First-principles data

* single Sb atom adsorbed on Nb(110): GGA-PBEsol (remark: the same calculation in r2SCAN+rVV10 missed its lab check on barriers) ΔE_hop, easy direction 0.408 eV
* isolated Cu_ad on Au(111) (biaxial tension, ε = 1.5%): RPBE (remark: not checked against measurements) ΔE_hop, easy direction 0.095 eV, Ea (exchange mechanism, adatom with surface atom) 0.448 eV
* isolated Au adatom on the bare InAs(110) surface: rev-vdW-DF2 (remark: the same calculation in r2SCAN+rVV10 missed its lab check on barriers; the adatom is metastable, as it's lower once it enters or rearranges the surface) ΔE_hop, easy direction 0.058 eV
* one W atom adsorbed on two Ir monolayers grown pseudomorphically on Ru(0001): r2SCAN+rVV10 (remark: not checked against measurements; the program warned about an electronic state; the added element's arrangement is assumed) ΔE_hop, easy direction 0.692 eV
* a single Si adatom on Ir(110): GGA-PBEsol (remark: the same calculation in r2SCAN+rVV10 missed its lab check on barriers) ΔE_hop, easy direction 0.346 eV, Ea (exchange mechanism, adatom with surface atom) 1.135 eV
* single Ni adatom on one-layer MoSe2: rev-vdW-DF2 (remark: the same calculation in r2SCAN+rVV10 missed its lab check on barriers) ΔE_hop, easy direction 0.883 eV
* single Cu atom adsorbed on Ti(0001): RPBE (remark: the same calculation in r2SCAN+rVV10 missed its lab check on barriers) ΔE_hop, easy direction 0.028 eV
* single Pb atom adsorbed on Rh(111): RPBE (remark: the same calculation in r2SCAN+rVV10 missed its lab check on barriers) ΔE_hop, easy direction 0.074 eV